DFT results

Within PBEsol, the (1 0 0) facet of RhIr2Te6 (space group C2/m, monoclinic) (10.0 Å thin film) is found to have a WF of 4.74 eV.